First-principles data

Compound  Symmetry  System  Method  Remark  Result
Be₂Ge₂PSbAs₂  Pm  P1 order with 50% unlike pairs  r²SCAN+rVV10  doubtful: it includes the strain energy of another functional's geometry  energy relative to the C2 order 59.12 meV/atom
LiRhSe₂  P3̄m1  at 16 GPa  hybrid DFT (HSE06)  -  calculated band gap 0.6 eV
stillwellite-type CaBPO₅  -  -  hybrid DFT (HSE06)  -  calculated band gap 7.4 eV
Ti₂PtAl₃  P6₃/mmc  +3% biaxial strain in the (0001) plane  DFT (PBEsol)  doubtful  net magnetic moment 0.2 μB per atom